Simulation summary

a-InGaZnO4 (low density, 4.75 g/cc), O atom (bonded to 2 Ga and 1 Zn; 3.36 Å from the defect) at interstitial H (charge -1; as a hydroxyl; nearest metals Ga at 2.3 Å, Zn at 2.4 Å, In at 2.6 Å, Zn at 2.9 Å and In at 3.0 Å) by HSE06 on r2SCAN geometries (remark: such values missed their lab check; a learned potential made the glass; metals trap two of the electrons, and in HSE06 such forms are almost never as stable as charge +1) -> ¹⁷O quadrupolar coupling constant C_Q 4.51 MHz
a-In–Ga–Zn–O with cation ratio In:Ga:Zn = 2:1:1, O atom (neighbours Ga at 1.92 Å (which has 6 O), In at 2.01 Å (5 O), In at 2.06 Å (4 O); 3.33 Å from the defect) at an O vacancy holding one H (charge -1; as H on metal; the missing O was bonded to 3 In and 1 Zn; nearest metals Zn at 1.9 Å, In at 2.2 Å, In at 2.2 Å, In at 2.8 Å and Zn at 3.5 Å) by r2SCAN meta-GGA (remark: such values missed their lab check; a learned potential made the glass; it may ionize in a larger cell; metals trap two of the electrons, and in HSE06 such forms are almost never as stable as charge +1) -> ¹⁷O quadrupolar coupling constant C_Q 4.18 MHz, EFG asymmetry parameter η 0.52
amorphous In-Ga-Zn oxide (In:Ga:Zn = 2:2:1), O atom (bonded to 3 In and 1 Ga at 1.97 to 2.37 Å), defect-free, quenched sample 8 by HSE06 on r2SCAN geometries (remark: such values missed their lab check; a learned potential made the glass) -> ¹⁷O quadrupolar coupling constant C_Q -1.29 MHz
amorphous In-Ga-Zn oxide (In:Ga:Zn = 1:3:2), O atom (bonded to 1 In, 1 Ga and 1 Zn; 3.69 Å from the defect) at interstitial H (charge -1; as a hydroxyl; nearest metals Zn at 2.2 Å, Ga at 2.5 Å, Ga at 2.7 Å, In at 2.8 Å and Ga at 3.0 Å) by LAK on r2SCAN geometries (remark: such values missed their lab check; a learned potential made the glass; it may ionize in a larger cell; metals trap two of the electrons, and in HSE06 such forms are almost never as stable as charge +1; includes a lasting rearrangement of the glass) -> ¹⁷O quadrupolar coupling constant C_Q 2.31 MHz